Simulation summary

With ωB97X-D3(BJ), we obtain for the transition state of the gas-phase protolysis Ru(Me-amd)2(CO)2 + CH3CH(CH3)OH → Ru(CH3CH(CH3)O)(Me-amd)(CO)2 + HMe-amd (singlet path; HMe-amd: N,N'-dimethylacetamidine, Me-amd: N,N'-dimethylacetamidinate) a r_Ru–N (breaking bond) of 2.07 Å, a Ru–N Mayer BO (bond being broken) of 0.72, a r_H–O (breaking bond) of 1.00 Å, a H–O Mayer BO (bond being broken) of 0.89, a forming Ru–O bond length of 2.83 Å and a Mayer bond order between the bond-forming Ru and O atoms of 0.13.
Calculations on the transition state of the gas-phase protolysis Ru(Me-amd)2(CO)2 + H2O2 → Ru(Me-amd)(OOH)(CO)2 + HMe-amd (singlet path; HMe-amd: N,N'-dimethylacetamidine, Me-amd: N,N'-dimethylacetamidinate) with ωB97X-D3(BJ) yield a r_Ru–N (breaking bond) of 2.08 Å, a Ru–N Mayer BO (bond being broken) of 0.69, a r_H–O (breaking bond) of 1.03 Å, a H–O Mayer BO (bond being broken) of 0.84, a forming Ru–O bond length of 2.86 Å and a Mayer bond order between the bond-forming Ru and O atoms of 0.12.